* La2PtPdP2 (P-6m2): SevenNet-l3i5 (machine-learned potential) incompressibility 108 GPa
* MgCu2InGaS5 (Cm): DFT (PBEsol) formation energy -0.72 eV per atom
* Pd₃Se₂ (R32): r2SCAN meta-GGA D(E) averaged from about 0.2 eV below to about 0.2 eV above EF 0.370 states/eV per atom, intraband plasma frequency ωp (isotropic average) 3.405 eV, Drude plasma frequency for light polarized in the basal plane 3.358 eV, intraband plasma frequency ωp (E ∥ c) 3.499 eV, ρ0λ averaged over transport directions 21.78 10⁻¹⁶ Ω m², product of resistivity and electron mean free path in the ab plane 21.74 10⁻¹⁶ Ω m²
* KLi₃O₂ (Pn-3m): MACE-MPA-0 (machine-learned potential) formation energy -1.28 eV per atom
* BaO (P6₃/mmc), under 6 GPa: r2SCAN meta-GGA lattice constant a 4.408 angstrom, length of lattice vector c 5.438 angstrom, density 5.564 g cm⁻³, average nearest-neighbour interatomic distance 2.545 angstrom, shortest O–neighbor distance in the first coordination shell 2.545 angstrom, longest center-to-vertex distance in the O coordination polyhedron 2.719 angstrom; vs observed: BaO (cubic, Fm-3m) at ambient pressure: density = 5.992 g/cm³ (single crystal, 298 K)
* SrNiIn₃ (Fmm2): r2SCAN meta-GGA (remark: doubtful) D(E) averaged from about 0.4 eV below to about 0.4 eV above EF 0.503 states/eV per atom
* Rh₅Sn (Cmmm): DFT (PBEsol) incompressibility 250 GPa
* ZnAl₂O₄ spinel, uniaxial strain ∥ [111]: -1.5%: DFT (PBEsol) strain energy per atom 2.269 meV per atom, uniaxial stress (+ tensile, − compressive) -5.102 GPa